Computed values

formula & symmetry & method & modulus of elasticity in shear [GPa] & Young's modulus [GPa] \\
\hline
Cu$_{4}$S$_{5}$ & I-42m & r2SCAN+rVV10 & 20 & 56 \\
Ta$_{4}$O & P2/c & PBEsol & 86 & 232 \\
BaBi$_{2}$O$_{4}$ & P-1 & r2SCAN+rVV10 & 21 & 53 \\
BSCl & P6$_{3}$mc & r2SCAN+rVV10 & 28 & 69 \\